According to PET-OMAD-S (machine-learned potential), Li4BaBi2 (R-3m) has a C$_{44}$ of 15.38 GPa, a Poisson's ratio (Voigt–Reuss–Hill average) of 0.204, an isotropic aggregate V$_{P}$ of 3.137 km s⁻¹, a transverse elastic wave velocity in the polycrystal of 1.912 km s⁻¹ and a Debye characteristic temperature from elastic data of 214.2 K.

At the MACE-MPA-0 (machine-learned potential) level, Cs$_{2}$RuO$_{2}$Cl$_{4}$ (I4/mmm) shows a min. optical phonon freq. at Γ (imag. as negative) of 31.72 1/cm.

At the r2SCAN level, Co$_{2}$NiGe$_{2}$ (R3m) (+1.6% uniaxial strain along [11-20]) (remark: without LO-TO splitting) shows a top zone-centre optical mode of 279 1/cm.

According to optB88-vdW, In$_{2}$AlGa$_{3}$As$_{6}$ (P1) (remark: doubtful: it includes the strain energy of another functional's geometry) has a ΔE$_{f}$ of -0.32 eV atom⁻¹.

At the PET-OMat-S (machine-learned potential) level, TiZrAg (I4mm) shows a VRH shear modulus G of 39.02 GPa, an E$_{VRH}$ of 103.5 GPa, a C$_{11}$ of 161.1 GPa, a C$_{12}$ of 42.00 GPa, a C$_{13}$ of 89.81 GPa and a C$_{33}$ of 130.5 GPa.

At the vdW-DF-cx level, HfZrNi$_{2}$ (Amm2) shows a computed E$_{g}$ of 0.00 eV.

According to PBEsol, VInAsF6 (P3) has a B$_{0}$ of 12 GPa.

According to PBEsol, CaGa3Al (I4mm) (at 8 GPa) has a computed E$_{g}$ of 0.00 eV.

At the AM05 level, Mg$_{3}$BN$_{3}$ (P6$_{3}$/mmc) shows an energy difference ΔE with respect to the P4/mmm phase of -32.13 meV/atom.

According to HSE06, BaSrMg (F$\bar{4}$3m) (on the lattice of BaSrIn) has a computed E$_{g}$ of 0.00 eV.

According to r2SCAN, AlIn3P3Sb (Pm) (+2.4% uniaxial strain along [100]) has an a-axis lattice constant of 6.088 Å, a b lattice parameter of 4.164 Å, a lattice parameter c of 8.391 Å, a mass per unit volume of 4.576 g/cm³, a mean nearest-neighbour (NN) spacing of 2.514 Å and a shortest In–X distance (X in the first shell) of 2.563 Å.

According to r2SCAN, YAu$_{2}$Mg$_{2}$ (I4/mmm) (on the lattice of YAu2Al2) has a 300 K lattice-scattering resistivity in the basal plane of 16.71 uOhm cm, a phonon-limited resistivity along the c axis at 300 K of 18.53 uOhm cm, an EPC constant λ of 0.564 and an electronic mean free path at T = 300 K of 6.001 nm.

At the LDA level, GaGeSb (P$\bar{3}$m1) shows a min. optical phonon freq. at Γ (imag. as negative) of 40.87 1/cm.

According to MACE-MPA-0 (machine-learned potential), Ac2YTl3Te6 (C2/m) (-1% biaxial strain in the (010) plane) has a volume of 38.6 Å^3/atom.

According to PBEsol, BaAl$_{4}$GeSi$_{2}$ (P4/mmm) has a min. optical phonon freq. at Γ (imag. as negative) of 71.25 1/cm.

At the r2SCAN+D3(BJ)-ATM level, Zn$_{6}$TiO$_{8}$ (Fm$\bar{3}$m) (-1.5% uniaxial strain along [111]) shows a computed E$_{g}$ of 2.17 eV.

At the PBEsol level, CaGaTaO$_{5}$ (C2/c) shows a volume of 12.9 Å^3/atom.

At the r2SCAN level, Cu$_{4}$TiTe$_{4}$ (I$\bar{4}$2m) (+1.5% uniaxial strain along [110]) shows an energy difference ΔE with respect to the unstrained lattice of 1.287 meV/atom and an applied uniaxial stress (σ > 0 for tension) of 1.149 GPa.

At the PBEsol level, HgZnTe$_{2}$ (P3m1) (remark: without LO-TO splitting) shows a top zone-centre optical mode of 181 1/cm.

According to LDA, Sr2RuGa (R3m) (at 1.5 GPa) has a density of states within about 0.2 eV of the Fermi energy of 0.845 states/eV per atom and a Fermi velocity averaged over the Fermi surface of 3.230 10⁵ m/s.

At the r2SCAN level, RbPbTlBr$_{6}$ (P312) shows a volume of 40.5 Å^3/atom.

According to r2SCAN, NaAgTl$_{2}$S$_{2}$Se$_{2}$ (C2) has a volume of 28.5 Å^3/atom.

At the r2SCAN level, Y$_{4}$NO$_{3}$ (Pm$\bar{3}$m) shows a volume of 14.0 Å^3/atom.

At the optPBE-vdW level, TaAu2 (P63/mmc) shows a density of states within about 0.2 eV of the Fermi energy of 0.695 states/eV per atom.